compound; system; functional; remark; result
Si-terminated bare CoSi₂(111) surface (outermost trilayer Si-Co-Si); "surface Si atom (bonded to 3 Co and 3 Si, and to Cl of the adsorbate; level with the adsorbate-free surface's top heavy atom; one of 2 alike) beside reacted BCl3 (split into BCl2 (on Co and Si) and Cl (on Co and Si)), 0.91 nm⁻² coverage"; PBEsol ΔSCF on r2SCAN+rVV10 geometries; "its lab check passed, but had no case like this; other products may be lower"; "core-level Si 2p3/2 binding energy (from the Fermi level, calibrated to one measured line) 99.50 eV; core-level Si 2p3/2 binding-energy shift (relative to the substrate's own line) -0.07 eV"
Si(100)-(2×1) with two Cl atoms per dimer, one at each end; "surface Si atom (bonded to Cl and 2 Si, and to O of the adsorbate; 1.9 Å below the adsorbate-free surface's top heavy atom) beside reacted MeCHO (inserted into a surface Si-Si bond), 0.85 nm⁻² coverage"; r2SCAN ΔSCF on r2SCAN+rVV10 geometries; other products may be lower; "core-level Si 2p3/2 binding energy (from the vacuum level of the adsorbate-free surface, calibrated to one measured line) 106.42 eV; core-level Si 2p3/2 binding-energy shift (relative to the substrate's own line) 1.49 eV; initial-state part of the Si 2p3/2 shift (relative to the substrate's own line) 0.92 eV; final-state (screening) part of the Si 2p3/2 shift (relative to the substrate's own line) 0.57 eV"